{"formula": "TDMAHf adsorbed on clean TaC(100)", "case": "adsorbed without dissociation, 0.78/nm²", "xc": "rev-vdW-DF2", "shortest Hf(adsorbate)-C(surface) bond length [angstrom]": 2.37}